Calculated properties

1. orthorhombic SiSe2 (Ibam), Se and Si on each other's sites, charge: 0: r2SCAN+rVV10 (remark: ends as another defect, in which an exchanged atom lies far from the site that it was given) swap energy ΔE_swap for two nearby atoms 4.59 eV
2. Pd₂Nb (Immm), pair of Nb_Pd and Pd_Nb antisite defects, charge: 0: r2SCAN swap energy ΔE_swap for two nearby atoms 1.34 eV